Calculated properties

DFT (r2SCAN) predicts that TiPtCuAl (space group F-43m) (remark: doubtful) has an electron-phonon coupling constant λ of 0.404 and an electrons' mean free path at 300 K of 3.165 nm.

DFT-PBEsol gives LaGa6AlN8 (space group P-42m) a hole mass (harmonic mean over directions) of 1.274 m_e, a shear modulus (Hill average) of 61.25 GPa, a Young's modulus (Hill average) of 163.7 GPa, an elastic constant C11 of 234.2 GPa and an elastic constant C12 of 132.7 GPa.

hybrid DFT (HSE06) gives Ba4YLu3O10 (space group C2) a formation energy of -3.19 eV per atom.

CHGNet 0.3.0 (machine-learned potential) gives hexagonal magnesium diboride (sheared by +4.5% between the [1-100] and [11-20] axes) an energy relative to the unstrained cell of 3.478 meV/atom and a shear stress of 2.718 GPa.

HISS gives AgRhS2 (space group R-3m) a computed smallest direct gap of 2.857 eV, a shear modulus (Hill average) of 28.78 GPa, a Young's modulus (Hill average) of 78.95 GPa, an elastic constant C11 of 151.6 GPa, an elastic constant C12 of 55.73 GPa and an elastic constant C13 of 68.85 GPa.

hybrid DFT (HSE06) predicts that La6LuScO2 (space group Fm-3m) (-0.5% biaxial strain in the (001) plane) has a volume of 27.2 Å³ per atom.

r2SCAN+D4 predicts that Cs3K2AuSb2 (space group R-3m) has a mean electron effective mass of 0.24 electron masses.

DFT (r2SCAN) gives SrCaTiPtO6 (space group I-4) a formation energy of -2.58 eV per atom.

r2SCAN+rVV10 predicts that Ba2ZrPbO6 (space group Fm-3m) has a volume of 15.1 Å³ per atom.

SevenNet-l3i5 (machine-learned potential) gives Sn2GeSi9 (space group P3m1) (+2.4% uniaxial strain along [0001]) a volume of 23.3 Å³ per atom.

hybrid DFT (HSE06) gives Cd4SnTe5 (space group R3m) (same cell size and shape as Cd4ZnTe5) a mean distance to the nearest neighbour of 2.784 Å and a mean distance from the Sn site to its 4 nearest neighbours of 3.008 Å.

DFT (r2SCAN) gives BeCd2Te3 (space group P3m1) (+2.4% isotropic strain within the (0001) plane) a volume of 31.9 Å³ per atom.

PET-MAD-S 1.6 (machine-learned potential) gives KLaGeF6 (space group P3) an elastic constant C44 of 17.46 GPa, a Poisson's ratio (Hill average) of 0.271, a longitudinal speed of sound in a polycrystal of 4.061 km/s, a transverse speed of sound in a polycrystal of 2.275 km/s and an elastic Debye temperature of 302.3 K.

RS-DDH gives Ca5SeS3Te (space group Cm) (on the lattice of Sr5SeS3Te) a computed smallest direct gap of 3.974 eV.

WC gives Pd3In (space group Pm-3m) (uniaxially strained by -0.8% along [110]) a volume of 15.8 Å³ per atom.

AM05 gives AgMgBi (space group C2/m) a density of states within about 0.2 eV of the Fermi level of 0.179 states/eV per atom.

HSE12s predicts that BaAgIn2Ge (space group Imm2) has a volume of 26.5 Å³ per atom.

DFT (r2SCAN) predicts that Ag2HgGeTe3S (space group Cm) has a computed band gap of 0.30 eV.

DFT-PBEsol gives RbTl2NbSe4 (space group I-42m) (remark: without LO-TO splitting) a highest zone-center phonon frequency of 313 cm⁻¹.

PBEsol+DMFT predicts that AlB2-type titanium diboride (space group P6/mmm) (uniaxially strained by -0.75% along [11-20]) has a largest lasting moment of a d shell in the paramagnet of 0.000 μB, a largest instantaneous moment of a d shell of 1.552 μB and a mass enhancement of the quasiparticles of 1.085.

DFT-PBEsol predicts that SnSiO4 (space group Cmmm) (at a pressure of 10 GPa) (remark: without LO-TO splitting) has a highest zone-center phonon frequency of 877 cm⁻¹.

DFT (r2SCAN) predicts that Zr3C (space group Immm) has a volume of 19.3 Å³ per atom.

DFT-PBEsol gives Cu2GaBS4 (space group I-4) (uniaxial [100] strain of +4.5%, laterally clamped) a lowest optical phonon at the zone centre (negative if imaginary) of 82.13 cm⁻¹.

hybrid DFT (HSE06) predicts that Sc4Sb3Se (space group Cmmm) (remark: without LO-TO splitting) has a highest zone-center phonon frequency of 258 cm⁻¹.